Within PBEsol on HSE06 geometries, the complex formed by a B substitutional on Ga and an Al substitutional on Ga in wurtzite gallium(III) nitride [P6_3mc] (charge +1, spin 1/2, about Cs symmetry, nucleus: B with 3 N at 1.53 Å, part of the defect, 2.77 Å from the atom with the most spin) is found to have an isotropic ¹¹B hyperfine coupling a of 1.02 MHz, an axial ¹¹B hyperfine coupling b (A∥ = a + 2b) of 0.40 MHz, a quadrupole coupling eQVzz/h of ¹¹B of 3.37 MHz and a net spin on the atom (in its Voronoi cell) of 0.000 electrons. An ordered monolayer of the sulfonic acid C10H5F17O3S (R-SO3H → RSO3* + H*, R = 1H,1H,2H,2H-perfluorodecyl, H* on a surface anion) on clean anatase TiO2(101) surface (areal density 2.58 nm⁻², 1-molecule supercell) was studied in r2SCAN+rVV10 on rev-vdW-DF2 geometries (remark: not checked against measurements), where its reaction energy per molecule (from the uncoated surface and the gas, negative if favourable) equals -2.85 eV. One impact of a neutral 15 eV Ar atom on clean MgO(100) surface (incident along the normal, aimed at a point 0.1 Å from the middle of the widest gap between the top atoms, on a line that passes 1.40 Å from O at the top and 1.45 Å from Mg at the top, slab at 0 K, at the moment of the greatest force on the projectile) was studied in r2SCAN molecular dynamics (remark: the total energy wasn't well conserved; one trajectory, not a mean), where its kinetic energy of the projectile equals 4.79 eV. A Zn atom (bonded to 4 O; 3.70 Å from the defect) at interstitial H (charge -1; as a hydroxyl; nearest metals Zn at 2.6 Å, Zn at 2.6 Å, In at 2.7 Å, In at 2.7 Å and Zn at 3.0 Å) in amorphous indium zinc oxide with an atomic In:Zn ratio of 1:1 was studied in HSE06 on r2SCAN geometries (remark: such values missed their lab check; a learned potential made the glass; it may ionize in a larger cell; metals trap two of the electrons, and in HSE06 such forms are almost never as stable as charge +1; includes a lasting rearrangement of the glass), where its quadrupole coupling C_Q of ⁶⁷Zn equals 27.5 MHz. the aqueous cleavage of the Si-Si bond of SiH2(OH)-SiH3 (a cluster model of silicon) by F⁻ with NH4⁺ (3 further explicit waters, etchant at 1 mol/L, its parts already together, associative path) was studied in LC-ωPBE-D3(BJ)/SMD//B3LYP-D4 (remark: this method missed its lab check), where its Gibbs energy of the reactant complex relative to the separated reactants (25 °C) equals 20.3 kJ/mol, its Gibbs energy of the first transition state relative to the separated reactants (Si-F forms, 25 °C) equals 48.0 kJ/mol, its Gibbs energy of the first intermediate relative to the separated reactants (adduct, 25 °C) equals 33.1 kJ/mol, its Gibbs energy of the second transition state relative to the separated reactants (Si-Si breaks, 25 °C) equals 75.8 kJ/mol, its Gibbs energy of the second intermediate relative to the separated reactants (with the bond broken and a new group on the center, 25 °C) equals 65.1 kJ/mol and its Gibbs energy of the product complex relative to the separated reactants (25 °C) equals -68.5 kJ/mol. Within r2SCAN meta-GGA, the complex formed by a Sn substitutional on Hf and a La substitutional on Hf in monoclinic hafnia [P2_1/c] (charge -1, atom: Sn with 6 O at 1.97 to 2.14 Å, part of the defect) is found to have a Bader charge of Sn (ground state) of 2.55 e. Re-doped β-Ga2O3 (C2/m, 4.17% of Ga sites substituted, 1.6×10²¹ cm⁻³) (r2SCAN cell dimensions of the dopant-free crystal, periodic neutral dopants on 6-coordinate sites with O ligands, local point group m, spin-orbit effects excluded) was studied in TASK on r2SCAN geometries (remark: not checked against measurements; dopant states pin the Fermi level, so the carrier count is an estimate), where its mean energy of the second-lowest minority-spin Re d level in the conduction band (above the valence band edge) equals 5.90 eV, its bottom of the second-lowest minority-spin Re d level in the conduction band (above the valence band edge) equals 5.66 eV, its top of the second-lowest minority-spin Re d level in the conduction band (above the valence band edge) equals 6.12 eV, its filling of the second-lowest minority-spin Re d level in the conduction band equals 0.0 % and its share on Re of the second-lowest minority-spin Re d level in the conduction band equals 74 %. wurtzite Zn0.67Mg0.33O with Sn on 4.17% of the cation sites and compensating vacancies on 4.17% of the cation sites (stress-free, one quasi-random Zn28Mg16Sn2O48 cell) was studied in HSE06 on r2SCAN+rVV10 geometries (remark: this method missed its lab check), where its calculated band gap (counting any defect levels) equals 3.0 eV. The etch step (*O)2SiF2 + HF(g) → (*O)SiF3 + *OH (HF breaking the Si-O back bond, with a neighbouring group of the surface as the proton's relay) on α-quartz SiO2(0001) with 9.7 geminal OH groups per nm² (1.44 nm² supercell) was studied in RPBE//r2SCAN+rVV10 (remark: not checked against measurements), where its adsorption energy before reaction (negative if bound) equals -0.36 eV. Within r2SCAN meta-GGA, an O atom (bonded to 2 Ga and 2 Zn; 2.89 Å from the defect) at an O vacancy with one H 3.9 Å away (charge -1; as H on metal; the missing O was bonded to 2 Ga and 1 Zn; the metals nearest to the vacant site are Ga at 1.3 Å, Ga at 2.1 Å, In at 2.1 Å, Ga at 3.3 Å and Ga at 3.4 Å) in a-InGaZnO (In:Ga:Zn = 1:2:1) (remark: not checked against measurements; a learned potential made the glass; metals trap two of the electrons, and in HSE06 such forms are almost never as stable as charge +1; without the cell's charged background, about 0.2 eV higher per unit of positive charge; with the core hole its sign may differ) is found to have an initial-state O 1s binding-energy shift (relative to its element's mean in the defect-free film) of -0.27 eV and an initial-state O 1s binding-energy shift (relative to the same atom without the defect) of -0.08 eV. InAlP2 (P-4m2) with a substitutional Cd concentration of 3.4×10²⁰/cm³ (3.12% of Al lattice sites) (non-SOC calculation, ordered alloy host at its undoped r2SCAN lattice constants, periodic neutral impurity array) was studied in LAK on r2SCAN geometries (remark: not checked against measurements), where its energy of the conduction valley at 0.21 of the way from Γ to Z relative to the band edge (undoped host) equals 0.137 eV, its change on doping in the energy of the conduction valley at 0.21 of the way from Γ to Z relative to the band edge equals -0.008 eV, its energy of the conduction valley at R relative to the band edge (undoped host) equals 0.323 eV and its change on doping in the energy of the conduction valley at R relative to the band edge equals -0.015 eV. Within transition-state theory on r2SCAN+rVV10, a single Mo adatom on Al(111) with Ta in a quarter of its top layer (remark: not checked against measurements; the added element's arrangement is assumed; the prefactor is assumed, and may be tenfold off) is found to have a rate per path of exchange with a surface atom (25 °C) of 4.5e-06 s⁻¹, a rate per path of exchange with a surface atom (100 °C) of 0.022 s⁻¹, a rate per path of exchange with a surface atom (250 °C) of 350 s⁻¹ and a rate per path of exchange with a surface atom (400 °C) of 74000 s⁻¹.